Simulation summary

N incorporated on the O sublattice in Te4O9 (R-3) (on the 18f position with (x, y, z) = (0.03, 0.77, 0.55)) was studied in r2SCAN+rVV10 with HSE06 band edges (remark: further charges may be stable), where its ZPL (e⁻ capture at q = 0) equals 2.12 eV, its relaxation energy E_rel (electron capture, initial charge 0) equals 1.05 eV, its ⟨ħω⟩ (e⁻ capture, initial q = 0) equals 47 meV, its lower limit of the Huang-Rhys parameter for electron capture at q = 0 equals 22.4, its classical activation energy for non-radiative electron capture by a centre of charge 0 equals 0.27 eV and its photoluminescence peak energy for radiative recombination of a conduction-band electron with the defect in charge state 0 equals 1.06 eV.
Within r2SCAN with HSE06 band edges, a S vacancy defect in Ba2LaAg5S6 (C2/m) (Wyck. 4i, x/a = 0.41, y/b = 0, z/c = 0.26) (remark: further charges may be stable; From another starting structure this defect rearranged the whole cell, so a lower form exists, its energies are upper limits, and its levels may be wrong) is found to have a ZPL (e⁻ capture at q = +2) of 1.25 eV, a relaxation energy E_rel (electron capture, initial charge +2) of 0.76 eV, a ⟨ħω⟩ (e⁻ capture, initial q = +2) of 12 meV, a lower limit of the Huang-Rhys parameter for electron capture at q = +2 of 63.2, a classical activation energy for non-radiative electron capture by a centre of charge +2 of 0.08 eV and a photoluminescence peak energy for radiative recombination of a conduction-band electron with the defect in charge state +2 of 0.49 eV.